Compound, Symmetry, Theory, Result
AuS2Cl, "C2221, No. 20", PET-OMat-S+D3(BJ) (machine-learned potential), formation energy from the elements -0.26 eV atom⁻¹
Rb2SeF6, "Fm-3m, No. 225", HSEsol, computed band-gap energy 5.67 eV
La4Ag3Zn, "P4/mmm, No. 123", PET-OMAD-S (machine-learned potential), elastic tensor component C44 20.53 GPa; Hill-averaged Poisson ratio 0.398; aggregate compressional wave velocity VP 2.980 km s⁻¹; S-wave velocity of the polycrystalline material 1.229 km s⁻¹; θD^el 139.6 K
Hf2NbIrO8, "Cmm2, No. 35", DFT (r2SCAN), orientationally averaged effective hole mass (harmonic average) 1.697 m_e; isotropic shear modulus μ (Hill approximation) 89.53 GPa; VRH Young's modulus 239.3 GPa; Hill-averaged Poisson ratio 0.337; aggregate compressional wave velocity VP 6.376 km s⁻¹